Simulation summary

According to HSE06, triclinic Nb3VO10 (P1) has an E_f of -2.61 eV/atom.
At the optB88-vdW level, hexagonal Ba2Rh (P63mc) shows an E_f of -0.25 eV/atom.